Computed values

Within HSEsol, Mg3Zn5Mo8O31(O2) in Pm is found to have a computed band gap including spin-orbit coupling of 4.66 eV, a ρ of 4.45 g/cm3 and an energy relative to competing phases of 42 meV atom⁻¹.
Within DFT-HSE06, Pr8BiV4O20(AsO4)3 in I-42m, no. 121 (remark: 4f levels left out) is found to have a computed band gap including spin-orbit coupling of 3.77 eV.